Computed values

Within PET-OMat-S (machine-learned potential), Ti7Ni6 (R-3m) (+0.75% biaxial strain in the (0001) plane) is found to have an E_strain of 1.376 meV/atom and a mean biaxial stress (tension positive) of 2.095 GPa.
Within r2SCAN+D3(BJ), C6I6 (P21/c) (-2.25% biaxial strain in the (001) plane, other dimensions held) is found to have a calculated Eg^dir of 1.464 eV.
Within HSE06+BSE, Sc2GaF9 (P-3m1) (-3.6% uniaxial strain along [0001], other dimensions held) is found to have an Eb (lowest direct exciton) of 2.667 eV, a spectral position of the lowest-energy bright exciton of 6.715 eV and a refractive index n at 589 nm with electron-hole interaction of 1.511.
MoSn4C5 (P3m1) was studied in r2SCAN+rVV10, where its cell volume per atom equals 15.4 Å^3/atom.